Simulation summary

* KTaO3 in Pm-3m, +1.2% shear strain between [001] and [110]: HLE16 calculated Eg 2.11 eV; vs experiment: unstrained KTaO3 (cubic perovskite, Pm-3m): band gap = 3.57 eV (electroreflectance)
* Lu2 Mg1 O6 Si1 in No. 148: GGA-PBEsol electron band mass 0.40 m_e
* Br6 Ca1 Th1 in No. 12: r²SCAN+D3(BJ) average distance from Br to its 2 nearest neighbors 2.866 Å
* As2 B4 N1 P1 in No. 115: GGA-PBEsol atomic volume 11.0 Å³ per atom
* Al1 O4 Sb1 in No. 13, on the lattice of AlVO4: GGA-PBEsol εs 10.8; vs experiment: unstrained Al1 O4 Sb1 (P42/mnm): static permittivity = 6.3 (ceramic, at 4 GHz)
* Cd1 S1 Se1 Zn1 in No. 156, -1.6% biaxial strain in the (0001) plane: HSE atomic volume 23.8 Å³ per atom
* Ta2SiP3 in P-4m2: LDA (remark: doubtful: it includes the strain energy of another functional's geometry) E_form -0.70 eV/atom
* Cl4 O1 Os1 Tl1 in No. 12, +1% biaxial strain in the (100) plane: r²SCAN+rVV10 electronic DOS in a window of about ±0.2 eV centered on the Fermi energy 0.436 states/eV per atom, E_strained − E_unstrained 2.411 meV/atom, average in-plane stress (σxx + σyy)/2 (tensile > 0) 1.712 GPa
* Cd2Sn2As3Sb in C2: r²SCAN unit-cell parameter a 13.71 Å, lattice parameter b 6.236 Å, unit-cell edge length c 6.271 Å, density ρ 5.608 g/cm³, mean nearest-neighbour (NN) spacing 2.660 Å, lattice parameter β (conventional cell) 116.7 degrees
* Mg3 Si2 Sr1 in No. 224: r²SCAN density ρ 2.321 g/cm³, mean nearest-neighbour (NN) spacing 2.931 Å, unit-cell parameter a 6.768 Å, average distance from Mg to its 4 nearest neighbors 2.931 Å, average distance from Sr to its 4 nearest neighbors 2.931 Å
* Ge1 Si3 in No. 115, +1.5% shear strain between [100] and [001]: MN15 calculated smallest direct gap 2.364 eV
* CsMg2Cd2As3 in P4mm: AK13 electron band mass 0.33 m_e